Calculated properties

## AgGa2AsS2 in I-4m2
r2SCAN+D4+SOC results
mean atomic volume: 21.7 Å3/atom

## YbNi2Si2 in I4/mmm
DFT-LDA results
mean atomic volume: 14.2 Å3/atom

## ZnInAlSeTe3 in P1
GGA-PBEsol results
mean atomic volume: 29.7 Å3/atom

## Sr3TiAl2O9 in P-3m1, -0.5% biaxial strain in the (0001) plane
GGA-PBEsol results
mean atomic volume: 11.1 Å3/atom

## Al4BAs5 in R3m
HSE results
mean atomic volume: 21.1 Å3/atom

## LaAgTe in P4/nmm, ε_[100] = -0.75%, uniaxial
GGA-PBEsol results
mean atomic volume: 28.1 Å3/atom

## MgHfN2 in R-3m, at p = 2.5 GPa
SevenNet-l3i5 (machine-learned potential) results
mean atomic volume: 11.2 Å3/atom

## La2RhGe in Amm2
optB88-vdW results
mean atomic volume: 25.4 Å3/atom